First-principles data

DFT (LDA) run on monoclinic AlGa₂As₃ (Cc, no. 9), neutral vacant arsenic site (site 2 of 3), 48-atom cell, from the pure elements (remark: doubtful: it includes the strain energy of another functional's geometry) finished: ΔEf = 3.36 eV
r2SCAN+SOC run on AgSn4Sb5 (I4/mmm), (110) surface, 12.0 Å film (remark: doubtful: it includes the strain energy of another functional's geometry) finished: surface energy per unit area = 0.27 J m⁻²
DFT-PBEsol run on TiWMoAl (F-43m), (110) surface, 6.6 Å film finished: WF = 4.58 eV
DFT-r2SCAN run on tetragonal GaZn₃Pt₄ (I4/mmm, no. 139), (100) face, 6.0 Å film finished: WF = 4.70 eV
DFT-r2SCAN run on orthorhombic Ni₂Co₂Ta₇Zr (Cmm2, no. 35) finished: volume per atom = 15.7 A^3/atom
optB88-vdW run on orthorhombic Al₄Cu₂NiRu (Amm2, no. 38), substitutional silicon on the aluminum site (site 1 of 2), 1 in 16 (remark: doubtful: it includes the strain energy of another functional's geometry) finished: substitutional energy = 0.94 eV
HISS run on tetragonal Ga₄NPAs₂ (I4̄2m, no. 121) finished: calculated lowest direct bandgap = 1.407 eV
HSE03 run on monoclinic InSbSe (Cm, no. 8), two-dimensional crystal, 2 layers (remark: doubtful) finished: EA = 3.63 eV
DFT-r2SCAN run on tetragonal Mo₈Nb (I4/mmm, no. 139) finished: a = 9.501 Å, unit-cell parameter c = 3.164 Å, density ρ = 10.01 g/cm³, nearest-neighbor distance averaged over all atoms = 2.716 Å, minimum distance between any two atoms = 2.691 Å
PET-OMAD-S (machine-learned potential) run on rhombohedral AuPd₂Sr₃Ba (R3m, no. 160) finished: isotropic shear modulus μ (Hill approximation) = 14.90 GPa, isotropic Young's modulus in the Voigt–Reuss–Hill (VRH) scheme = 38.50 GPa, highest Gamma-point phonon wavenumber of the calculated cell = 127.4 cm⁻¹, energy of mixing ΔE_mix (reference states: Sr₄Pd₂Au and Ba₄Pd₂Au, both in space group R3̄m) = -1.264 meV atom⁻¹, isotropic Poisson ratio (VRH) = 0.292, speed of sound (longitudinal, polycrystalline) = 2.808 km/s
MACE-MPA-0 (machine-learned potential) run on PuAl2 (Fd-3m), neutral Al-on-Pu antisite, 24-atom cell, Pu-rich finished: ΔEf = 1.94 eV
PBEsol+SOC run on tetragonal VYbO₄ (I4₁/amd, no. 141), substitutional titanium on the ytterbium site, 1 in 6 (remark: 4f moments left out) finished: electronic density of states near the Fermi level (within about 0.4 eV) = 0.101 states/eV per atom, net spin magnetization integrated over the cell = 0.965 μB, largest single-site spin moment (m_max) = 0.611 μB, largest orbital moment magnitude on any atom = 0.026 μB
r2SCAN+D3(BJ) run on tetragonal AlZrSc₂C (P4/mmm, no. 123), neutral vacant zirconium site, 30-atom cell finished: electronic density of states near the Fermi level (within about 0.4 eV) = 0.337 states/eV per atom
HSE12 run on monoclinic Tl₅LaTe₄ (C2/m, no. 12), (100) face, 9.9 Å film finished: ionization potential = 4.39 eV
DFT-r2SCAN run on orthorhombic Cd₇S₃Se₂Te₂ (Imm2, no. 44) finished: a = 4.346 Å, cell length b = 30.51 Å, unit-cell parameter c = 6.105 Å
optB86b-vdW run on hexagonal MoWS₄ (P6̄m2, no. 187), substitutional bismuth on the sulfur site (next to 3 Mo), 1 in 16 finished: net spin magnetization integrated over the cell = 0.939 μB, largest single-site spin moment (m_max) = 0.158 μB
N12 run on monoclinic Rh₄Ru (C2/m, no. 12), neutral ruthenium-on-rhodium antisite defect, 30-atom cell, Rh-rich (remark: doubtful: it includes the strain energy of another functional's geometry) finished: ΔEf = 0.01 eV
DFT-HSE06 run on orthorhombic In₄NiSr (Cmcm, no. 63), (110) face, 8.6 Å film finished: calculated band gap = 0.00 eV
r2SCAN+SOC run on trigonal Al₂W₃Ti₃C₄ (P3m1, no. 156), substitutional molybdenum on the titanium site (site 3 of 3), 11.1% Mo finished: electronic density of states near the Fermi level (within about 0.4 eV) = 0.431 states/eV per atom
HISS run on cubic AlCuCoRu (F4̄3m, no. 216), (110) face, 4.1 Å film finished: electronic density of states near the Fermi level (within about 0.2 eV) = 0.362 states/eV per atom, spin polarization around the Fermi energy = -6.52 %, largest single-site spin moment (m_max) = 2.038 μB
r2SCAN+D3(BJ) run on monoclinic As₂O₃ (C2, no. 5), two-dimensional crystal, 3 layers finished: ionization potential = 6.14 eV
DFT-PBEsol run on VCr7C4O4 (Cm) (remark: doubtful: the cells may be in different spin or electronic states, so their differences needn't come from the stated change) finished: average distance from Cr to its 6 nearest neighbors = 2.075 Å
PET-OMAD-S (machine-learned potential) run on cubic AuAg₃Se₂ (I4₁32, no. 214), substitutional bismuth on the selenium site, 1 in 8 finished: substitutional energy = 0.90 eV
DFT-PBEsol run on monoclinic Ti₂B (C2/m, no. 12) finished: θD from the mean sound velocity = 652.6 K
DFT-r2SCAN run on cubic Ag₃ZrS₄ (P4̄3m, no. 215), neutral vacant silver site, 32-atom cell, from the pure elements finished: ΔEf = 1.45 eV
MS0 run on Ag2InGaSeTe3 (P1) finished: reciprocal of the direction-averaged inverse hole effective mass = 0.120 mₑ, energy of mixing ΔE_mix (reference states: Ag₂Ga₂SeTe₃ and Ag₂In₂SeTe₃, both in space group C2) = 1.869 meV atom⁻¹
HSEsol run on Ti2ZnN (P63/mmc), Si substituting for Zn, 1 in 8 finished: electronic density of states near the Fermi level (within about 0.4 eV) = 0.312 states/eV per atom
DFT-PBEsol run on Pt₂Fe, thin (101̄0)-oriented layer, about 15 Å thick finished: electronic density of states near the Fermi level (within about 0.2 eV) = 0.783 states/eV per atom, spin polarization around the Fermi energy = -42.55 %, largest single-site spin moment (m_max) = 3.292 μB
MACE-MPA-0 (machine-learned potential) run on GaAlNP (Pmc21), S substituting for N, 1 in 8 finished: substitutional energy = -0.12 eV
PET-MAD-S 1.6 (machine-learned potential) run on rhombohedral Y₈P₃Te₄Se (R3̄m, no. 166), substitutional zirconium on the yttrium site (next to 3 P and 3 Te), 1 in 16 finished: substitutional energy = 1.02 eV
B1WC run on monoclinic Pt₃TiS₃Se₅ (Cm, no. 8), neutral vacant selenium site (site 5 of 5), 24-atom cell finished: calculated largest energy gap near the Fermi level = 0.530 eV, calculated energy gap between occupied and unoccupied states = 0.530 eV
DFT-HSE06 run on triclinic Cd₂P₂O₇ (P1̄, no. 2), neutral vacant phosphorus site (site 1 of 2), 44-atom cell, from the pure elements finished: ΔEf = 11.35 eV